Calculated properties

formula	system	theory	remark	bond distance of the new Si–H bond in the final state [angstrom]
Si0.5Ge0.5(100)-(2×1) slab with every dimer atom bonded to a single F	etch step H(g) → H (on its neighbour Si), with the surface's Ge-Si parted (the first reaction of H• near the Ge-Si back bond of (*Si)2GeF2; once the site has reacted with 1 F2), near the site: one Si atom starts bonded to Si at 2.35, Ge at 2.39, Ge at 2.39, Ge at 2.40 Å, 1.22 nm² cell	r²SCAN+rVV10	one random arrangement of the alloy	1.52